First-principles data

The Al–Y complex (AlZr–YZr) in hafnium zirconium oxide HfZrO4 [Pc] (polar orthorhombic phase, Hf and Zr in alternate (001) planes, charge -1, spin 1/2, about C1 symmetry, nucleus: O with 1 Al at 1.91 Å, 1 Hf at 2.30 Å and 1 Y at 2.58 Å, with the most spin) was studied in DD-PBE0 on HSE06 geometries (remark: this charge is never the stable one), where its isotropic ¹⁷O hyperfine coupling a equals -46.4 MHz, its axial ¹⁷O hyperfine coupling b (A∥ = a + 2b) equals -110 MHz, its quadrupole coupling eQVzz/h of ¹⁷O equals -11.6 MHz and its net spin on the atom (in its Voronoi cell) equals 0.716 electrons.

Within r2SCAN+rVV10, the reaction N-H* + Ge(NMe2)4 → N-Ge(NMe2)3* + HNMe2 (first ligand exchange) on β-Si3N4(0001) slab with 6.0 NH2 and 6.0 NH surface sites per nm² (cell area 1.50 nm²) is found to have a H-N distance at the transition state (a bond that the reaction forms) of 1.08 Å, a Ge-N distance at the transition state (a bond that the reaction forms) of 2.38 Å, a N-H distance at the transition state (a bond that the reaction breaks) of 1.68 Å and a Ge-N distance at the transition state (a bond that the reaction breaks) of 2.07 Å.

The Si–Zr complex (SiAl–ZrAl) in aluminum nitride AlN (charge 0, spin 1, about C1 symmetry, nucleus: Al with 4 N at 1.84 to 1.90 Å, 3.22 Å from the atom with the most spin) was studied in DD-PBE0 on HSE06 geometries, where its quadrupole coupling eQVzz/h of ²⁷Al equals -2.99 MHz and its net spin on the atom (in its Voronoi cell) equals 0.015 electrons.

a 4-atom Re cluster on bare MgO(100) (lowest flat-lying form) was studied in r2SCAN+rVV10, where its shortest Re-Re distance within the cluster equals 2.29 Å, its shortest distance to a surface O atom equals 2.12 Å, its net Bader charge on the cluster equals -0.52 e, its net Hirshfeld spin moment on the cluster equals 1.4 μB and its adhesion energy against the free cluster frozen in this shape (positive if bound) equals 4.74 eV.